First-principles data

Compound, System, Theory, Remark, Lower-bound log10 uptake selectivity (rate on bare Si over rate on Si3N4) at 400 °C, Lower-bound log10 uptake selectivity (rate on bare Si over rate on Si3N4) at 500 °C, Lower-bound log10 uptake selectivity (rate on bare Si over rate on Si3N4) at 600 °C, Upper limit at 400 °C of log10(uptake rate on bare Si / uptake rate on Si3N4), Upper limit at 500 °C of log10(uptake rate on bare Si / uptake rate on Si3N4), Upper limit at 600 °C of log10(uptake rate on bare Si / uptake rate on Si3N4)
"bare Si(100), with buckled dimers (p(2×2)) versus amorphous Si3N4 with 4.3 NH2 and 4.3 NH per nm²", "initial uptake of PH3 with no inhibitor, precursor at 10 Pa", transition-state theory on optB88-vdW//r2SCAN+rVV10 (no better than guessing on published processes), "r2SCAN+rVV10 missed its lab check on sticking probabilities; first steps on ideal surfaces, not a film's selectivity; one patch of a glass that a learned potential made; the limits are for a further step that takes 1 s or no time; the slab has a lower form; this approach missed its lab check on selectivity; uptake on Si3N4 may be too low; uptake on bare Si may be too low", 8.0, 5.4, 3.5, 16.6, 16.4, 15.2